First-principles data

According to hybrid DFT (HSE06), CaAl₂Sb₂O₇ (space group R3̄c) has a magnetic moment of 0.00 Bohr magnetons per atom. According to r2SCAN+rVV10, Bi₂NiO₆ (bismuth nickel oxide) (space group P321) (remark: with most of the surface rearranged) has a ⟨γ⟩_Wulff of 1.04 J/m², a particle flatness (Wulff model) of 1, a crystal elongation from the Wulff construction of 1.025, a sphericity Ψ of the equilibrium particle shape of 0.95 and a 5 nm particle formation energy of -0.963 eV per atom. At the r2SCAN+rVV10 level, MgZn4S5 (space group P3m1) shows an atomic volume of 20.0 Å³ per atom. At the DFT (r2SCAN) level, MgCoGe₂O₆ (space group C2/c) shows a site magnetic moment (max.) of 2.56 μ_B, a μ_0M of 0.00 T and a ferromagnetic stabilization energy relative to the lowest competing magnetic order of -44 meV per magnetic atom. According to r2SCAN+U, Rb₇Na₄CaCe₄F₂₄ (space group P1) (remark: the magnetic order is undecided) has a magnetic moment of 0.12 Bohr magnetons per atom. According to r2SCAN, against HSE06's band edges, Mo on Lu's site in Lu2Mo3O12 (space group Pbcn) has a donor level below the CBM of 2.27 eV, an acceptor level above the VBM of 5.19 eV and a depth of the defect's deepest level from the nearer band edge of 2.43 eV. Measurements on BeS (F-43m) find a density of 2.36 g/cm³ (ZnS type) and a cohesive energy of 200.8 kcal/mol (zincblende). At the r2SCAN+rVV10 level, B3 BeS shows a mass density of 2.37 g/cm3, an E_hull (compound itself excluded from the hull) of -1241 meV atom⁻¹ and an atomization energy per atom of 4.71 eV per atom. At the r2SCAN0 level, Ca₇Mg(O₂)₈ (space group P1) shows a magnetic moment of 0.00 Bohr magnetons per atom.